Q: What does r²SCAN give for Mg5Zn4 in P6_3/mcm?
A: The CIE 1976 lightness is 94, the CIELAB a* (+ red, − green) is 0.00, the CIELAB b* (+ yellow, − blue) is 0.00 and the C* is 0.00.

Task: estimate the r²SCAN result for Pt2Sn7Sr3 in Cmmm.
Answer: CIE 1976 lightness 79, CIELAB a* (+ red, − green) 0.00, CIELAB b* (+ yellow, − blue) 8 and C* 8

Q: What does r²SCAN+rVV10 give for PbTe3 in Im-3m?
A: The CIE 1976 lightness is 88, the CIELAB a* (+ red, − green) is -6, the CIELAB b* (+ yellow, − blue) is -4 and the C* is 7.

Task: estimate the r²SCAN+rVV10 result for Ag3ThBr2Cl6 in C2/m.
Answer: CIE 1976 lightness 37, CIELAB a* (+ red, − green) -2, CIELAB b* (+ yellow, − blue) -4 and C* 4

Q: What does r²SCAN give for Hf5Rh4Zn in P4/mmm?
A: The CIE 1976 lightness is 76, the CIELAB a* (+ red, − green) is 0.00, the CIELAB b* (+ yellow, − blue) is 14 and the C* is 14.

Task: estimate the r²SCAN result for W5Si3-type Cr5Si3.
Answer: CIE 1976 lightness 78, CIELAB a* (+ red, − green) 1, CIELAB b* (+ yellow, − blue) 3 and C* 3

Q: What does r²SCAN give for CuRhScZn in I-4m2?
A: The CIE 1976 lightness is 76, the CIELAB a* (+ red, − green) is -3, the CIELAB b* (+ yellow, − blue) is 1 and the C* is 3.

Task: estimate the r²SCAN result for AlGa12Y4 in Im-3m.
Answer: CIE 1976 lightness 88, CIELAB a* (+ red, − green) 0.00, CIELAB b* (+ yellow, − blue) 3 and C* 3